Calculated properties

| Crystal | Symmetry | System | Theory | Remark | Result |
|---|---|---|---|---|---|
| β-Si3N4(10-10) with NH2 and NH coverages of 4.5 and 4.5 nm⁻² | - | etch step (*N)3Si(OH) + H2O(g) → (*N)2Si(OH)2 + *NH (H2O breaking the Si-N back bond, with a neighbouring group of the surface as the proton's relay), 1.32 nm² surface cell | r2SCAN+rVV10 | charges from the smooth valence density | net charge of the gas-derived atoms from Bader analysis of the adsorbed product state -0.40 e |
| MgO | Fm-3m | Fe on Mg's site, charge +1, spin 5/2, about Oh symmetry, nucleus: Fe with 6 O at 2.05 Å, part of the defect and with the most spin | PBEsol on HSE06 geometries | transition-metal guests' couplings missed their lab check; the orbital term is left out, and may be large | ⁵⁷Fe isotropic HFC constant -16.6 MHz; axial component T of the ⁵⁷Fe hyperfine tensor (A∥ = a_iso + 2T) 0.00 MHz |
| adsorbed SiH4 on Si-terminated NiSi2(111) carrying 15.6 pre-adsorbed Ni per nm² | - | surface cell area 1.15 nm² | rev-vdW-DF2 | this method missed its lab check on clean surfaces | surface binding energy of the adsorbate, Eb (negative if bound) -1.58 eV |
| C | Fd-3m | Hf on C's site, charge +1, spin 1/2, about Cs symmetry, nucleus: C with 4 C at 1.51 to 1.55 Å, 2.22 Å from the atom with the most spin, mean of 2 alike | r2SCAN on HSE06 geometries | in a test radical the isotropic part was over 25% off the all-electron value | isotropic HFCC for ¹³C 25.7 MHz; dipolar part of the ¹³C hyperfine interaction, (A∥ − A_iso)/2 4.62 MHz |
| a-In-Zn-O (cation ratio In:Zn = 2:1) | - | O atom (bonded to 3 In and 1 Zn; 3.60 Å from the defect) at interstitial H (charge -1; as H on metal; nearest metals Zn at 1.7 Å, In at 1.9 Å, Zn at 2.8 Å, Zn at 3.0 Å and Zn at 3.4 Å) | LAK on r2SCAN geometries | such values missed their lab check; a learned potential made the glass; usually not the lowest form at this charge; includes a lasting rearrangement of the glass | ¹⁷O C_Q 2.82 MHz |
| clean AlN(10-10) | - | band of the antisymmetric C-H stretch of CH3 bonded to N (mixed with the C-H stretch of CH3 bonded to N; the 3rd highest in wavenumber of 3 such; 2 modes per cell) at the reacting site after the step Hf(NMe2)4 → Hf(NMe2)3* + NMe2*, cell area 0.9 nm² | DFT-PBEsol | not checked against measurements; the product may have lower forms; rough, from few k-points | total in-plane IR intensity per cell (both components added) 130 km/mol |
| Si(100)-(2×1):Br with one Br per dimer Si atom | - | one impact of a neutral 50 eV Ar atom, normal incidence, b(Br) = 0.93 Å and b(Si) = 0.70 Å, with Br 2.1 Å above the top and Si at it, Ts = 0 K, taken at maximum projectile force | DFT-r2SCAN | not checked against measurements; one trajectory, not a mean | potential energy referenced to the undisturbed surface and a distant projectile 22.55 eV |
| amorphous In-Ga-Zn oxide (In:Ga:Zn = 2:1:1) | - | Zn atom (bonded to 5 O; to 4 O without the defect; 3.57 Å from the defect) at an O vacancy (charge 0; the missing O was bonded to 3 In and 1 Zn; nearest metals In at 1.8 Å, Zn at 2.1 Å, In at 2.3 Å, In at 2.3 Å and Ga at 3.3 Å) | LAK on r2SCAN geometries | such values missed their lab check; a learned potential made the glass | ⁶⁷Zn quadrupolar coupling constant C_Q -29.2 MHz |
| amorphous SiO2 with 4.1 OH per nm² | - | band of the Si-O stretch of OH bonded to Si (mixed with the bend of OH bonded to Si; motion of the slab's own bonds; the higher in wavenumber of 2 such; one mode per cell) at the reacting site after the step O-H* + SiCl4 → O-SiCl3* + HCl, 1.5 nm² cell | r2SCAN+rVV10 | one small patch, and a learned potential made the glass; the product may have lower forms; less sure, as it couples to atoms that were held | share of the assigned vibration in the band 45 % |
| MeOH adsorbed on bare TiC(100) | - | coverage 0.82 per nm², intact | r2SCAN+rVV10 | - | shortest bond from adsorbate O to surface Ti 2.25 angstrom; largest adsorption-induced change in C-O bond length 0.013 angstrom; largest adsorption-induced change in O-H bond length 0.007 angstrom; largest adsorption-induced change in C-H bond length -0.004 angstrom |
| gaseous ReO3(OMe) | - | name: methoxotrioxorhenium | binary-encounter-Bethe (BEB) theory on G0W0 levels//ωB97X-D3(BJ) | not checked against measurements | total ionisation cross section σ_ion for 100 eV electrons 13.2 Å²; total ionisation cross section σ_ion for 200 eV electrons 11.3 Å²; total ionisation cross section σ_ion for 500 eV electrons 7.06 Å²; total ionisation cross section σ_ion for 1000 eV electrons 4.39 Å² |
| tantalum(IV) carbide | Fm-3m | Br diffusing interstitially, ground state Br on a C site with the C atom pushed out, 1 bar Br2, dilute limit, no compound formation | PBEsol + harmonic transition-state theory on rescaled r2SCAN geometries and vibrations | not checked against measurements; the small cell strains the interstitial, raising its energy; the small cell strains the saddle, raising its energy; a lower path may have been missed | base-10 logarithm of the permeability in atoms per meter per second at 100 °C -182.2; base-10 logarithm of the permeability in atoms per meter per second at 400 °C -93.4; base-10 logarithm of the permeability in atoms per meter per second at 800 °C -52.1 |
| interstitial H near the interface of SiO2 on relaxed Si0.75Ge0.25(001) | - | distance to interface 2 = 5.8 Å, in a-SiO2, CN(O) = 1 at q = +1, CN(Si) = 1 at q = -1 | DFT-HSE06 | one site in one model; this method missed its lab check | isotropic H-1 hyperfine coupling constant of the atom with the largest spin density, charge state 0 1468.7 MHz |
| A-type lanthanum sesquioxide | - | Hf atom occupying a La lattice site, total magnetic moment 1 μB for q = 0 and 0 μB for q = -1, metastable configuration at q = 0 | HSE06 + one-dimensional multiphonon theory | one charge is never the lowest (negative U); near or past the s-wave limit, so it only shows fast capture; such values missed their lab check badly, and real capture can be far faster | direct multiphonon electron capture cross-section at 300 K, charge state 0 1.7e-14 cm²; direct multiphonon electron capture cross-section at 150 K, charge state 0 2.2e-14 cm²; direct multiphonon electron capture cross-section at 450 K, charge state 0 1.4e-14 cm²; Cn (300 K, direct multiphonon capture, defect charge q = 0 before capture) 1.9e-07 cm³/s; thermal activation energy of σn near 300 K, electron capture at q = 0 -0.01 eV |
| amorphous In-Ga-Zn-O (In:Ga:Zn = 1:3:6) | - | Zn atom (bonded to 4 O; 3.95 Å from the defect) at interstitial H (charge +1; as a hydroxyl; nearest metals Zn at 2.5 Å, Zn at 2.5 Å, Zn at 2.6 Å, Ga at 3.1 Å and In at 3.6 Å) | DFT-r2SCAN | not checked against measurements; a learned potential made the glass; includes a lasting rearrangement of the glass; without the cell's charged background, about 0.2 eV higher per unit of positive charge; with the core hole its sign may differ | initial-state Zn 1s core-level binding energy shift relative to the Zn average in the defect-free film -0.08 eV; Zn 1s binding energy shift without final-state effects, relative to the same atom in the absence of the defect 0.13 eV |
| monoclinic hafnium(IV) oxide | - | vacancy-Nb pair (Va_Hf–Nb_Hf), charge state -3 | DFT-r2SCAN | - | Q_O (Bader, single atom at r = 4.0 Å from the defect centre) -1.29 e; Q_Hf (Bader, single atom at r = 4.3 Å from the defect centre) 2.62 e; Q_Hf (Bader, single atom at r = 4.5 Å from the defect centre) 2.65 e |
| CHC(O)CC(O)O* → CHC(O)CCO* + O* on Ir(100) | - | - | rev-vdW-DF2 | this method missed its lab check | barrier height from the adsorbed reactant to the transition state 0.61 eV |
| bare amorphous Al2O3 | - | one impact of a neutral 25 eV Ar atom, normally incident, aimed 0.83 Å from O at depth 1.5 Å and 1.21 Å from Al at depth 1.9 Å, substrate temperature 0 K, depths relative to the highest substrate atom, negative above it | r2SCAN molecular dynamics | one trajectory, not a mean; a learned potential made the glass | Ek(slab) after 1.2 fs 0.00 eV; Ek(slab) after 7.1 fs 0.00 eV; Ek(slab) after 13.1 fs 0.07 eV; Ek(slab) after 19.7 fs 2.31 eV; Ek(slab) after 21.2 fs 3.70 eV; Ek(slab) after 30.4 fs 9.22 eV |
| BN | F-43m | C on B's site next to Si on B's site, in its lowest form at each charge | DFT-r2SCAN | not checked against measurements | V_rel (q = 0) 8.3 Å3; minimum dE_f/dε over defect orientations for biaxial tensile strain in the (001) plane, charge state 0 -350 meV/%; maximum dE_f/dε over defect orientations for biaxial tensile strain in the (001) plane, charge state 0 -258 meV/%; rate of change of the formation energy with uniaxial-stress tensile strain along [110], q = 0, lowest value over orientations -279 meV/%; strain derivative of the defect formation energy for uniaxial stress along [110] (tensile strain positive), charge state 0, maximum over defect orientations -73 meV/% |
| SiH3 adsorbed on Ni-terminated δ-Ni2Si(100) (axes b < a < c) precovered with 7.6 CH3 per nm² | - | 1.05 nm² cell | rev-vdW-DF2 | the search may have missed a lower arrangement of the layer | q_ads (Bader) 0.20 e; work-function difference between the surface with and without the adsorbate 0.08 eV; maximum harmonic vibrational wavenumber of the adsorbate 2104 cm-1 |
| a shorted capacitor of tetragonal (P4mm) PbZr0.5Ti0.5O3 (001) between Au(001) electrodes | - | 17 cation planes thick, ending in (Zr,Ti)O2, ordered alloy, fcc Au strained to fit the film, abrupt single-domain model, planes counted from the interface that the polarization points away from | r2SCAN+rVV10 | not checked against measurements | local cation–anion polar displacement normal to the interface at cation plane 1 0.31 angstrom; local cation–anion polar displacement normal to the interface at cation plane 2 0.37 angstrom; local cation–anion polar displacement normal to the interface at cation plane 3 0.32 angstrom; local cation–anion polar displacement normal to the interface at cation plane 4 0.42 angstrom; local cation–anion polar displacement normal to the interface at cation plane 5 0.32 angstrom; local cation–anion polar displacement normal to the interface at cation plane 6 0.42 angstrom |
| Si-Si bond-breaking attack of HF2⁻(aq) on the SiH2(SiH3)-SiH3 cluster model of silicon | - | 4 additional explicit water molecules, 1 M etchant, associative mechanism | ωB97M-V/C-PCM//B3LYP-D4 | this method missed its lab check; the change with temperature is unreliable | base-10 logarithm of the per-bond Eyring rate in s⁻¹ at 80 °C and an etchant concentration of 1 mol L⁻¹ -4.6 |
| a-Si2N2O bearing 1.7 NH2, 3.4 OH and 3.4 NH nm⁻², after adsorption of 3.4 HCl nm⁻² | - | 1.18 nm² surface cell | r2SCAN+rVV10 | a rebuilt layer, which a real surface needn't reach; one patch of a glass that a learned potential made; the starting surface has a lower form | vacuum level offset between the modified and unmodified surfaces (modified minus unmodified), referenced to the bulk-like region of the slab 0.84 eV |
| vacant O site near the boundary between non-crystalline HfO2 and non-crystalline SiO2 (model 2) | - | 2.6 Å into the amorphous HfO2 from interface 1, total charge 0, reaction: the O vacancy + H2 → 2 H on its cations | HISS | one path at one site in one model; the products have a lower arrangement; not checked against measurements | FS energy referenced to the separated reactants, neutral site and gas-phase H2 -1.29 eV |
| N-site-doped AlN (P63mc, [O]/([O]+[N]) = 6.25%, N_O = 3.0×10²¹ cm⁻³) | - | without spin-orbit coupling, periodic arrangement of neutral dopant atoms, undoped bulk r2SCAN cell dimensions | LAK on r2SCAN geometries | the same calculation in HSE06 missed its lab check | Burstein–Moss shift of the undoped host at the same electron concentration in the rigid-band approximation 1.119 eV; electron effective mass from the plasma frequency (undoped host, rigid bands, same n) 0.553 m_e; rigid-band unscreened plasma energy of the pristine host at equal electron density 2.74 eV |
| Co(tmeda)(C2H5)Cl* + H* → Co(tmeda)Cl* + C2H6* on the Co(0001) surface | - | tmeda: tetramethylethylenediamine | rev-vdW-DF2 | this method missed its lab check; the barrier may be far too high, as the path may not begin at the reactant's lowest pose; further bonds break past the saddle | transition-state energy relative to the separately adsorbed reactants 1.17 eV |
| a-In-Zn-O (cation ratio In:Zn = 1:1) | - | O atom (bonded to 2 In and 2 Zn; 3.95 Å from the defect) at an O vacancy (charge +2; the missing O was bonded to 3 In and 1 Zn; nearest metals In at 2.0 Å, Zn at 2.2 Å, In at 2.4 Å, In at 2.5 Å and In at 3.5 Å) | DFT-r2SCAN | not checked against measurements; a learned potential made the glass; without the cell's charged background, about 0.2 eV higher per unit of positive charge; with the core hole its sign may differ | initial-state O 1s core-level binding energy shift relative to the O average in the defect-free film -0.15 eV; O 1s binding energy shift without final-state effects, relative to the same atom in the absence of the defect -0.20 eV |
| columbium | Im-3m | Y_Nb at the 1/2⟨111⟩ screw dislocation, dislocation with b = 1/2⟨111⟩ lying along ⟨111⟩, defect–image distance 8.5 Å along the line | DFT-PBEsol | the same calculation in r2SCAN missed its lab check in other metals | Eb to the dislocation, positive if attractive 0.41 eV |
| ZrN | Fm-3m | dissolved Ca, rich limits set by the pure elements or spontaneous vacancies, ignoring other compounds | optB86b-vdW on r2SCAN geometries | the same calculation in r2SCAN missed its lab check | equilibrium activation energy Q for diffusion via Zr vacancies in the Zr-rich limit, measured from its lowest-energy site 7.31 eV; Q (V_Zr mechanism, equilibrium, N-rich, from the most stable site) 4.49 eV |
| N_O near the a-HfO2/a-In3GaZn2O8 interface | - | at a depth of 0.5 Å in amorphous HfO2 from interface 1, with 2 Hf, 1 In and 1 Zn nearest neighbors | DFT-HSE06 | one site in one model; this method missed its lab check | isotropic N-14 hyperfine coupling constant of the atom with the largest spin density, charge state +4 40.2 MHz |
| amorphous GeS2 | - | reaction Ge-S + HCl → Ge-Cl + H-S of one molecule with one Ge-S bond, at one 2.27 Å bond picked as typical, with the attacked Ge bonded to 4 S, and the leaving S to 2 Ge at an angle of 82° to the bond | r2SCAN on r2SCAN+rVV10 geometries | barely checked against measurements; a learned potential made the glass; probably about 0.2 eV too low, to judge by coupled cluster on molecules; a higher saddle may lie on the way | saddle-point energy (isolated molecule + pristine glass taken as zero) 1.14 eV; activation energy relative to the molecule's lowest-energy state next to the bond 1.23 eV |
| rutile titanium(IV) oxide | P42/mnm | vanadium atom occupying a Ti lattice site, charge 0, spin 1/2, about C2v symmetry, nucleus: O with 3 Ti at 1.91 to 2.02 Å, 4.62 Å from the atom with the most spin, mean of 4 alike | DD-PBE0 on HSE06 geometries | its structure isn't quite that of the measured centre | ¹⁷O Fermi contact term -0.31 MHz; ¹⁷O anisotropic hfi parameter (A∥ − a)/2 -0.21 MHz; oxygen-17 quadrupole coupling constant (QCC) 1.41 MHz; Voronoi spin population of the atom 0.000 electrons |